Computed values

| Compound | Symmetry | Case | Theory | Remark | Result | measured |
|---|---|---|---|---|---|---|
| CoNiBeSi | P21 | - | r2SCAN | - | shear modulus 117 GPa; Young modulus 293 GPa | - |
| Cd4ZnBe3S8 | P1 | (1-10) surface | r2SCAN+rVV10 | - | surface energy σ 0.61 J/m² | - |
| Sc5Pt2Cu3Sn3Sb2 | C2 | - | r2SCAN | - | D_calc 7.58 g/cm3; energy of cohesion 4.74 eV/atom; D(EF) 0.074 per eV per atom | - |
| In4TiSe2S6 | R3m | - | r2SCAN+rVV10 | - | volume 23.6 Å3/atom | - |
| V3AuC2 | C2/m | - | r2SCAN | - | formation energy per atom -0.47 eV/atom | - |
| Hf2TiMo3C6 | P63/mcm | (10-12) surface | r2SCAN | - | surface energy σ 2.97 J/m² | - |
| Co2CrGe (1 1 0) surface | Fm-3m | - | RPBE | - | RPBE E_ads(N2, molecular) -0.42 eV | - |
| Cr2VBO6 | Pnma | - | r2SCAN | - | formation energy per atom -2.54 eV/atom | - |
| LuHfTaO6 (0 0 1) surface | P21/c | - | band alignment (HSE06, as a correction to r2SCAN) | - | HSE06 conduction band offset relative to GaAs 1.66 eV; HSE06 valence band offset (hole barrier) from GaAs 3.08 eV; HSE06 barrier min(Φe, Φh) for injection from GaAs at the most stable surface 1.66 eV | - |
| Ca4GaGe (1 0 1) surface | P4/mmm | - | r2SCAN | on (101), N next to Ca, H to Ca and Ga | energy barrier for dissociating gaseous NH3 on the surface (r²SCAN) 0.11 eV; dissociation barrier of adsorbed NH3 (r2SCAN) 0.89 eV; r²SCAN transition state energy for dissociative chemisorption of NH3 0.11 eV; r2SCAN energy of NH3 fragments coadsorbed on neighboring sites -1.22 eV | - |
| Hf7Pt8AlGe8 | F-43m | - | r2SCAN | - | D_calc 12.39 g/cm3; decomposition energy (negative if stable) 40 meV per atom; energy of cohesion 6.18 eV/atom; D(EF) 0.25 per eV per atom | - |
| MnFe2HfSb(PO4)6 | P1 | - | r2SCAN+U | - | K0 97 GPa | - |
| gadolinium(III) sulfide | Pnma | - | r2SCAN | - | formation energy per atom -2.35 eV/atom | - |
| NaGe10MoTe8Se4 | P3m1 | - | r2SCAN+rVV10 | - | D_calc 5.93 g/cm3; energy of cohesion 3.42 eV/atom | - |
| LiGdMg2(BF4)8 | P-1 | - | r2SCAN+rVV10 | the magnetic order is undecided | magnetization M 0.16 μB per atom | - |
| CsLa2CuTeSe3 | Cmcm | - | r2SCAN+rVV10 | - | D_calc 5.52 g/cm3; decomposition energy (negative if stable) 8 meV per atom; energy of cohesion 4.75 eV/atom | - |
| PtIn32Sb31 | Cm | (511) surface | r2SCAN | - | E_ads(H) from r2SCAN -0.60 eV | - |
| carborundum | P63 | - | HSEsol | - | formation energy per atom -0.27 eV/atom | SiC (β, cubic, F-43m): formation enthalpy = -65.3 kJ/mol (298 K) |
| Fe6Ga (01-15) surface | R-3m | - | r2SCAN | - | surface energy σ 2.23 J/m² | - |
| Y5Pd14 | P4/m | - | r2SCAN | - | formation energy per atom -0.84 eV/atom | - |
| Cu2Ti6O13 | C2/m | - | r2SCAN+U | - | volume 12.8 Å3/atom | - |
| TiMo6S14Cl12 | R-3m | - | HSE06 | - | calculated direct band gap 2.76 eV | - |
| manganese mononitride | P4/mmm | - | r2SCAN+U | - | volume 11.0 Å3/atom | - |
| Sr2ScSbO6 | P21/c | - | r2SCAN | - | D_calc 5.58 g/cm3; decomposition energy (negative if stable) -94 meV per atom; energy of cohesion 5.69 eV/atom | Sr2ScSbO6 (tetragonal): density = 5.49 g/cm³ |